First-principles data

Formula	Symmetry	System	Functional	Remark	Result	expt.
TaMoN2	P-6m2	at 4 GPa	PBE	-	calculated energy gap 0.00 eV	-
NbWS2Se2	-	sheet, +0.5% uniaxial strain along a shortest lattice vector	GFN1-xTB (tight binding)	-	DOS near E_F (about ±0.2 eV) 0.753 states/eV per atom; E_strain 0.219 meV atom⁻¹; uniaxial stress as force per unit width (positive for tension) 0.351 N/m	-
cubic diamond (carbon)	-	-	r2SCAN	without LO-TO splitting	maximum zone-center phonon frequency (no LO-TO splitting) 1323 cm⁻¹	highest zone-centre phonon 1332 cm⁻¹ (diamond, single crystal, Raman)
SrTi2SnO6	No. 123	-	PBEsol	doubtful	m_e* 0.59 m_0	-